DFT results

[DFT (r2SCAN)] NaYO2 (sodium yttrium oxide) (space group C2/c), neutral point defect H_{i}, supercell size: 32 atoms: total spin magnetic moment of the cell = 1 μB, maximum site-projected spin moment = 0.132 μB